Simulation summary

Formula	Symmetry	Case	Theory	Remark	Result
vapor-phase Zn(OAc)2 splitting into neutral Zn(OAc) and OAc fragments	-	-	r2SCAN-D4//ωB97X-D3(BJ)	not checked against measurements	bond dissociation energy at 0 K 4.09 eV
wz-ZnO:Na,Y with 8.33% Na and 8.33% Y as percentages of all cation sites	-	cell and ions relaxed to zero stress, one Zn40Na4Y4O48 SQS cell, single ferroelectric domain	DFT (PBEsol)	not checked against measurements	piezoelectric constant e33 1.50 C/m²; piezoelectric constant e31 -0.68 C/m²; piezoelectric constant e15 -0.49 C/m²; piezoelectric constant e31,f of a clamped film -1.60 C/m²
SrTiO3/SrHfO3 superlattice (perovskite structure, (111) orientation)	-	alternating 2 and 2 cation planes, zero stress, space group Pc	r2SCAN+rVV10	not checked against measurements	mean bond length of Sr 2.724 Å; shortest bond of Sr 2.520 Å; effective coordination number of Sr 9.8; largest displacement of Sr from its ideal site 0.17 Å; mean bond length of Ti 1.970 Å; shortest bond of Ti 1.935 Å
Ti-doped rocksalt GaN with Ti on 18.8% of cation sites and charge-compensating cation vacancies on 6.25%	-	zero stress, one Ga36Ti9N48 special quasirandom structure (SQS)	DFT (PBEsol)	the same calculation in r2SCAN+rVV10 missed its lab check	energy relative to the wurtzite phase 454.1 meV per formula unit
GaN:Zr with compensating cation vacancies, layered hexagonal with the layers fixed flat, cation-site fractions 6.25% Zr and 2.08% vacant	-	zero stress, one Ga44Zr3N48 special quasirandom structure (SQS)	HSE06 on r2SCAN+rVV10 geometries	not checked against measurements	highest filled level relative to the wurtzite phase's (aligned at the anions) -0.42 eV; lowest empty level relative to the wurtzite phase's (aligned at the anions) -0.04 eV
dissociative attachment process e + SnHI2 → I + SnHI⁻ in the gas phase	-	-	B2GP-PLYP-D3(BJ)//ωB97X-D3(BJ)	not checked against measurements	thermochemical threshold energy at 0 K -0.15 eV
a-In–Ga–Zn–O with cation ratio In:Ga:Zn = 4:1:1	-	O atom (bonded to 4 In; 2.59 Å from the defect) at an O vacancy holding one H (charge +1; as H on metal; the missing O was bonded to 3 In and 1 Ga; nearest metals In at 2.2 Å, In at 2.2 Å, In at 2.3 Å, Ga at 2.4 Å and In at 3.1 Å)	HSE06 on r2SCAN geometries	such values missed their lab check; a learned potential made the glass; the sign means little, as η is near 1	quadrupole coupling C_Q of ¹⁷O 3.08 MHz
asymmetric 50.1° grain boundary (2 -3 0)/(-2 8 -7) (Σ39) in bcc Mo	-	-	PBEsol + Landauer transport	the same calculation in r2SCAN missed its lab check	specific resistance 0.922 fΩ m²; mean electron reflection probability (incident from the (2 -3 0) grain) 53.3 %; mean electron reflection probability (incident from the (-2 8 -7) grain) 52.7 %; Landauer conductance per area 0.5753 ×10¹⁵ S/m²
adsorbate-free Ru (0001) facet	-	O atom (bonded to H and C, and to Ru of the surface) of intact adsorbed iPrOH, coverage = 0.99/nm2	r2SCAN+rVV10	-	bond length O-H 0.97 Å; bond length O-C 1.46 Å; bond length O-Ru (to the surface) 2.24 Å; height above the adsorbate-free surface's top heavy atom 2.3 Å
rutile SnO2	P4_2/mnm, no. 136	substitutional B impurity at the Sn site (B_Sn), defect charge -1, off-center B resembling an interstitial next to a vacancy, scattering by free carriers excluded, 1e20 defects per cm³, mean over crystal directions	HSE06 (partly with r2SCAN force constants) + T-matrix and Boltzmann transport	the same calculation in r2SCAN missed its lab check on dopants that give free carriers; the defect's scattering is probably a little low	reduction of the lattice thermal conductivity at 300 K 42 %; added thermal resistivity at 300 K 15 m K/kW
t-phase Hf0.5Zr0.5O2 (space group P42/nmc) with 25 cation% Ce	-	zero stress, one Hf12Zr12Ce8O64 special quasirandom structure (SQS)	hybrid DFT (HSE06)	not checked against measurements; the tetragonal cell is distorted, and is tetragonal only on average	mean optical permittivity 4.84
Pd3B	Pnma	r2SCAN structure, axes c < a < b	DFT (r2SCAN)	-	ballistic conductance per area (across the (001) plane) 0.613 ×10¹⁵ S/m²; ballistic conductance per area (across the (100) plane) 0.451 ×10¹⁵ S/m²; ballistic conductance per area (across the (010) plane) 0.607 ×10¹⁵ S/m²; ballistic conductance per area (across the (110) plane) 0.526 ×10¹⁵ S/m²; ballistic conductance per area (across the (101) plane) 0.560 ×10¹⁵ S/m²; ballistic conductance per area (across the (011) plane) 0.630 ×10¹⁵ S/m²
amorphous InGaZnO4	-	O atom (bonded to 1 Ga and 3 Zn; 2.54 Å from the defect) at an O vacancy (charge +2; the missing O was bonded to 2 In and 1 Zn; nearest metals Zn at 2.0 Å, In at 2.1 Å, In at 2.3 Å, Zn at 2.7 Å and Zn at 3.1 Å)	HSE06 on r2SCAN geometries	such values missed their lab check; a learned potential made the glass	quadrupole coupling C_Q of ¹⁷O -1.93 MHz
wz-GaN:Ca,Nb with 33.3% Ca and 16.7% Nb as percentages of all cation sites	-	cell and ions relaxed to zero stress, one Ga24Ca16Nb8N48 SQS cell, single ferroelectric domain	DFT (PBEsol)	the same calculation in r2SCAN+rVV10 missed its lab check; uncertain, as one strain is very soft; functionals disagree widely	piezoelectric constant d33 21.8 pm/V
reaction BC* → B* + C* on Si-terminated IrSi(011) (axes b < a < c)	-	-	r2SCAN+rVV10//rev-vdW-DF2	the same calculation in rev-vdW-DF2 missed its lab check; the surface itself rearranges	activation barrier from the adsorbed reactant 1.48 eV
SiPh(OMe)3 adsorbed on bare α-MoO3(010)	-	coverage 0.77 per nm², intact	HSE06-D3//r2SCAN+rVV10	not checked against measurements	adsorption energy (negative if bound) -0.69 eV